Simulation summary

With rev-vdW-DF2, we obtain for Al3B5N8 (C2) (remark: doubtful) a harmonic average of the effective mass of holes over crystal directions of 1.480 m_0.
Calculations on Cu3Al (No. 59) with WC yield a near-Fermi-level density of states (DOS, window half-width ≈ 0.2 eV) of 0.324 states/eV per atom.
With GFN1-xTB (tight binding), we obtain for Ge3Si (No. 115) (uniaxially strained by +1.5% along [100]) a volume of 23.9 Å³ per atom.
Calculations on phi-AgIn2 (No. 140) (+2.4% (100) biaxial strain) with PBEsol yield a cell length c of 5.724 angstrom, a theoretical density of 8.462 g/cm^3, a mean nearest-neighbor separation of 2.911 angstrom, a shortest In–X distance (X in the first shell) of 2.936 angstrom, a longest In bond length in the first coordination shell of 3.719 angstrom and a lattice strain perpendicular to the (100) planes of -2.468 %. Experimentally, unstrained AgIn2 (CuAl2 type, I4/mcm) has a = 6.883, c = 5.615 Å.
Calculations on Y2ScInN4 (C2/m) with HSE06 yield a calculated minimum direct band gap of 2.440 eV.
With SevenNet-l3i5 (machine-learned potential), we obtain for IrCo3 (No. 65) (-1.5% (001) biaxial strain) a volume of 11.4 Å³ per atom.
With r2SCAN+D3(BJ), we obtain for Mo4SSe7 (P3m1) (+2% biaxial strain in the (0001) plane, other dimensions held) a harmonic average of the effective mass of holes over crystal directions of 0.971 m_0, an E_strained − E_unstrained of 11.03 meV atom⁻¹ and an average of the two in-plane principal stresses (tension taken as positive) of 4.422 GPa.
With LDA, we obtain for In (indium) (No. 191) a near-Fermi-level density of states (DOS, window half-width ≈ 0.4 eV) of 0.529 states/eV per atom.